Simulation summary

Crystal & Symmetry & Functional & Maximum spin magnetic moment on a single atom [μ_B] \\
\hline
orthorhombic O9Te2V2 & Fdd2, No. 43 & r2SCAN meta-GGA & 0.000 \\